DFT results

Task: estimate the r2SCAN+rVV10 result for amorphous Sb32Te68 (remark: a learned potential made the glass).
Answer: constant-volume specific heat (harmonic approximation, 500 K) 0.197 kJ/(kg K) and constant-volume specific heat (harmonic approximation, 600 K) 0.197 kJ/(kg K)

Q: What does r2SCAN+rVV10 give for Si–Al–O–N glass (36.1 at.% Si, 4.5 at.% Al, 20.8 at.% O and 38.7 at.% N) (remark: a learned potential made the glass)?
A: The constant-volume specific heat (harmonic approximation, 100 K) is 0.181 kJ/(kg K), the constant-volume specific heat (harmonic approximation, 150 K) is 0.335 kJ/(kg K), the constant-volume specific heat (harmonic approximation, 200 K) is 0.476 kJ/(kg K), the constant-volume specific heat (harmonic approximation, 250 K) is 0.599 kJ/(kg K), the constant-volume specific heat (harmonic approximation, 300 K) is 0.703 kJ/(kg K) and the constant-volume specific heat (harmonic approximation, 400 K) is 0.859 kJ/(kg K).

Q: What does r2SCAN+rVV10 give for amorphous Ge48Se52 (remark: a learned potential made the glass)?
A: The constant-volume specific heat (harmonic approximation, 500 K) is 0.323 kJ/(kg K) and the constant-volume specific heat (harmonic approximation, 600 K) is 0.324 kJ/(kg K).

Task: estimate the r2SCAN+rVV10 result for Zr16.3Sc7.8Hf6.4Al5O64.5 glass (remark: a learned potential made the glass).
Answer: constant-volume specific heat (harmonic approximation, 500 K) 0.532 kJ/(kg K) and constant-volume specific heat (harmonic approximation, 600 K) 0.551 kJ/(kg K)

Q: What does r2SCAN+rVV10 give for Ti7.4Ta7.1Te17.7O67.8 glass (remark: a learned potential made the glass)?
A: The constant-volume specific heat (harmonic approximation, 100 K) is 0.172 kJ/(kg K), the constant-volume specific heat (harmonic approximation, 150 K) is 0.247 kJ/(kg K), the constant-volume specific heat (harmonic approximation, 200 K) is 0.305 kJ/(kg K), the constant-volume specific heat (harmonic approximation, 250 K) is 0.349 kJ/(kg K), the constant-volume specific heat (harmonic approximation, 300 K) is 0.381 kJ/(kg K) and the constant-volume specific heat (harmonic approximation, 400 K) is 0.423 kJ/(kg K).

Q: What does r2SCAN+rVV10 give for amorphous Sb30Ga23Te47 (remark: a learned potential made the glass)?
A: The constant-volume specific heat (harmonic approximation, 500 K) is 0.219 kJ/(kg K) and the constant-volume specific heat (harmonic approximation, 600 K) is 0.220 kJ/(kg K).

Q: What does r2SCAN+rVV10 give for Ta21.4Al10.1O68.6 glass (remark: a learned potential made the glass)?
A: The constant-volume specific heat (harmonic approximation, 100 K) is 0.137 kJ/(kg K), the constant-volume specific heat (harmonic approximation, 150 K) is 0.206 kJ/(kg K), the constant-volume specific heat (harmonic approximation, 200 K) is 0.261 kJ/(kg K), the constant-volume specific heat (harmonic approximation, 250 K) is 0.305 kJ/(kg K), the constant-volume specific heat (harmonic approximation, 300 K) is 0.338 kJ/(kg K) and the constant-volume specific heat (harmonic approximation, 400 K) is 0.383 kJ/(kg K).

Task: estimate the r2SCAN+rVV10 result for Hf18Si9La7.6O65.4 glass (remark: a learned potential made the glass).
Answer: constant-volume specific heat (harmonic approximation, 100 K) 0.141 kJ/(kg K), constant-volume specific heat (harmonic approximation, 150 K) 0.206 kJ/(kg K), constant-volume specific heat (harmonic approximation, 200 K) 0.258 kJ/(kg K), constant-volume specific heat (harmonic approximation, 250 K) 0.297 kJ/(kg K), constant-volume specific heat (harmonic approximation, 300 K) 0.326 kJ/(kg K) and constant-volume specific heat (harmonic approximation, 400 K) 0.366 kJ/(kg K)

Task: estimate the r2SCAN+rVV10 result for In19Sn10.2Ga5.3Al3.4O62 glass (remark: a learned potential made the glass).
Answer: constant-volume specific heat (harmonic approximation, 100 K) 0.170 kJ/(kg K), constant-volume specific heat (harmonic approximation, 150 K) 0.249 kJ/(kg K), constant-volume specific heat (harmonic approximation, 200 K) 0.311 kJ/(kg K), constant-volume specific heat (harmonic approximation, 250 K) 0.358 kJ/(kg K), constant-volume specific heat (harmonic approximation, 300 K) 0.392 kJ/(kg K) and constant-volume specific heat (harmonic approximation, 400 K) 0.436 kJ/(kg K)

Q: What does r2SCAN+rVV10 give for AsSeS glass (atomic ratio As:Se:S = 5:68:27) (remark: a learned potential made the glass)?
A: The constant-volume specific heat (harmonic approximation, 500 K) is 0.367 kJ/(kg K) and the constant-volume specific heat (harmonic approximation, 600 K) is 0.370 kJ/(kg K).

Task: estimate the r2SCAN+rVV10 result for Al10.8Si10.8Y9.3P5O64.2 glass (remark: a learned potential made the glass).
Answer: constant-volume specific heat (harmonic approximation, 500 K) 0.786 kJ/(kg K) and constant-volume specific heat (harmonic approximation, 600 K) 0.829 kJ/(kg K)

Q: What does r2SCAN+rVV10 give for amorphous Hf63Zr37 oxide (remark: a learned potential made the glass)?
A: The constant-volume specific heat (harmonic approximation, 100 K) is 0.130 kJ/(kg K), the constant-volume specific heat (harmonic approximation, 150 K) is 0.197 kJ/(kg K), the constant-volume specific heat (harmonic approximation, 200 K) is 0.250 kJ/(kg K), the constant-volume specific heat (harmonic approximation, 250 K) is 0.290 kJ/(kg K), the constant-volume specific heat (harmonic approximation, 300 K) is 0.319 kJ/(kg K) and the constant-volume specific heat (harmonic approximation, 400 K) is 0.355 kJ/(kg K).

Task: estimate the r2SCAN+rVV10 result for Al26.9Mg9Zr4.9O59.2 glass (remark: a learned potential made the glass).
Answer: constant-volume specific heat (harmonic approximation, 100 K) 0.225 kJ/(kg K), constant-volume specific heat (harmonic approximation, 150 K) 0.385 kJ/(kg K), constant-volume specific heat (harmonic approximation, 200 K) 0.522 kJ/(kg K), constant-volume specific heat (harmonic approximation, 250 K) 0.633 kJ/(kg K), constant-volume specific heat (harmonic approximation, 300 K) 0.718 kJ/(kg K) and constant-volume specific heat (harmonic approximation, 400 K) 0.834 kJ/(kg K)

Task: estimate the r2SCAN+rVV10 result for Si23La10.6B1.8O64.6 glass (remark: a learned potential made the glass).
Answer: constant-volume specific heat (harmonic approximation, 100 K) 0.213 kJ/(kg K), constant-volume specific heat (harmonic approximation, 150 K) 0.312 kJ/(kg K), constant-volume specific heat (harmonic approximation, 200 K) 0.393 kJ/(kg K), constant-volume specific heat (harmonic approximation, 250 K) 0.458 kJ/(kg K), constant-volume specific heat (harmonic approximation, 300 K) 0.512 kJ/(kg K) and constant-volume specific heat (harmonic approximation, 400 K) 0.591 kJ/(kg K)

Task: estimate the r2SCAN+rVV10 result for C:H glass (61 at.% C and 39 at.% H, density 1.654 g/cm³) (remark: a learned potential made the glass).
Answer: constant-volume specific heat (harmonic approximation, 500 K) 1.67 kJ/(kg K) and constant-volume specific heat (harmonic approximation, 600 K) 1.91 kJ/(kg K)

Task: estimate the r2SCAN+rVV10 result for SiN:H glass (48 at.% Si, 23 at.% N and 29 at.% H, density 2.464 g/cm³) (remark: a learned potential made the glass).
Answer: constant-volume specific heat (harmonic approximation, 100 K) 0.248 kJ/(kg K), constant-volume specific heat (harmonic approximation, 150 K) 0.416 kJ/(kg K), constant-volume specific heat (harmonic approximation, 200 K) 0.566 kJ/(kg K), constant-volume specific heat (harmonic approximation, 250 K) 0.696 kJ/(kg K), constant-volume specific heat (harmonic approximation, 300 K) 0.804 kJ/(kg K) and constant-volume specific heat (harmonic approximation, 400 K) 0.964 kJ/(kg K)